Relaxed structures from a DFT study of a free-standing 1.99 nm thick (001) film of Al3Hf (I4/mmm); D022 structure, 9 atomic layers, both faces Al-terminated

They can include metastable forms, forms that only their symmetry keeps from distorting, and reference structures, such as a clean host or a free molecule. Many lattices were held, and may come from another functional.

A film (14 Al and 4 Hf atoms), relaxed in PBEsol:
18
Lattice="3.919 0 0 0 3.919 0 0 0 32.7" pbc="T T F"
Al 1.959 0 7.638
Al 0 1.959 7.638
Hf 1.959 1.959 9.714
Al 0 0 9.821
Al 1.959 0 11.933
Al 0 1.959 11.933
Hf 0 0 14.137
Al 1.959 1.959 14.182
Al 1.959 0 16.35
Al 0 1.959 16.35
Al 0 0 18.518
Hf 1.959 1.959 18.563
Al 1.959 0 20.767
Al 0 1.959 20.767
Al 1.959 1.959 22.879
Hf 0 0 22.986
Al 1.959 0 25.062
Al 0 1.959 25.062

A film (14 Al and 4 Hf atoms), relaxed in r2SCAN:
18
Lattice="3.919 0 0 0 3.919 0 0 0 32.7" pbc="T T F"
Al 1.959 0 7.64
Al 0 1.959 7.64
Hf 1.959 1.959 9.708
Al 0 0 9.832
Al 1.959 0 11.933
Al 0 1.959 11.933
Hf 0 0 14.133
Al 1.959 1.959 14.186
Al 1.959 0 16.35
Al 0 1.959 16.35
Al 0 0 18.514
Hf 1.959 1.959 18.567
Al 1.959 0 20.767
Al 0 1.959 20.767
Al 1.959 1.959 22.868
Hf 0 0 22.992
Al 1.959 0 25.06
Al 0 1.959 25.06
